Computed values

Within r2SCAN+rVV10//rev-vdW-DF2, the reaction HI* + O* → OH* + I* on Al-terminated D023-ZrAl3(110) (remark: the same calculation in rev-vdW-DF2 missed its lab check; no saddle was found on the path) is found to have a maximum energy along the proposed reaction path, relative to the separately adsorbed reactants of 0.09 eV.